Calculated properties

At the r²SCAN level, YPtCuSn2 (I-4m2) shows an imaginary dielectric function ε<sub>2</sub> (interband only) at 0.5 eV of 21, an imaginary dielectric function ε<sub>2</sub> (interband only) at 0.75 eV of 24, an imaginary dielectric function ε<sub>2</sub> (interband only) at 1 eV of 26, an imaginary dielectric function ε<sub>2</sub> (interband only) at 1.25 eV of 13, an imaginary dielectric function ε<sub>2</sub> (interband only) at 1.5 eV of 14 and an imaginary dielectric function ε<sub>2</sub> (interband only) at 2 eV of 14.
According to r²SCAN, AgCoCaGe (P4/nmm) has an imaginary dielectric function ε<sub>2</sub> (interband only) at 3 eV of 8.5 and an imaginary dielectric function ε<sub>2</sub> (interband only) at 5 eV of 4.4.
At the r²SCAN level, PtZn5 (Cmmm) shows an imaginary dielectric function ε<sub>2</sub> (interband only) at 0.5 eV of 75, an imaginary dielectric function ε<sub>2</sub> (interband only) at 0.75 eV of 47, an imaginary dielectric function ε<sub>2</sub> (interband only) at 1 eV of 29, an imaginary dielectric function ε<sub>2</sub> (interband only) at 1.25 eV of 24, an imaginary dielectric function ε<sub>2</sub> (interband only) at 1.5 eV of 21 and an imaginary dielectric function ε<sub>2</sub> (interband only) at 2 eV of 23.
According to r²SCAN, GaFeMnCr (F-43m) has an imaginary dielectric function ε<sub>2</sub> (interband only) at 3 eV of 19 and an imaginary dielectric function ε<sub>2</sub> (interband only) at 5 eV of 7.8.
According to r²SCAN, Sn<sub>2</sub>Ga<sub>2</sub>ZnAg<sub>7</sub> (Cmmm) has an imaginary dielectric function ε<sub>2</sub> (interband only) at 0.5 eV of 73, an imaginary dielectric function ε<sub>2</sub> (interband only) at 0.75 eV of 61, an imaginary dielectric function ε<sub>2</sub> (interband only) at 1 eV of 35, an imaginary dielectric function ε<sub>2</sub> (interband only) at 1.25 eV of 35, an imaginary dielectric function ε<sub>2</sub> (interband only) at 1.5 eV of 22 and an imaginary dielectric function ε<sub>2</sub> (interband only) at 2 eV of 16.
At the r²SCAN level, Al<sub>2</sub>InMgSr (Imm2) shows an imaginary dielectric function ε<sub>2</sub> (interband only) at 3 eV of 20 and an imaginary dielectric function ε<sub>2</sub> (interband only) at 5 eV of 3.5.
At the r²SCAN level, Ga<sub>3</sub>In<sub>4</sub>Ba<sub>2</sub>Ge (P-4m2) shows an imaginary dielectric function ε<sub>2</sub> (interband only) at 0.5 eV of 40, an imaginary dielectric function ε<sub>2</sub> (interband only) at 0.75 eV of 32, an imaginary dielectric function ε<sub>2</sub> (interband only) at 1 eV of 26, an imaginary dielectric function ε<sub>2</sub> (interband only) at 1.25 eV of 28, an imaginary dielectric function ε<sub>2</sub> (interband only) at 1.5 eV of 28 and an imaginary dielectric function ε<sub>2</sub> (interband only) at 2 eV of 24.
At the r²SCAN level, La4Ni3Ga (Pmm2) shows an imaginary dielectric function ε<sub>2</sub> (interband only) at 0.5 eV of 80, an imaginary dielectric function ε<sub>2</sub> (interband only) at 0.75 eV of 54, an imaginary dielectric function ε<sub>2</sub> (interband only) at 1 eV of 38, an imaginary dielectric function ε<sub>2</sub> (interband only) at 1.25 eV of 29, an imaginary dielectric function ε<sub>2</sub> (interband only) at 1.5 eV of 26 and an imaginary dielectric function ε<sub>2</sub> (interband only) at 2 eV of 19.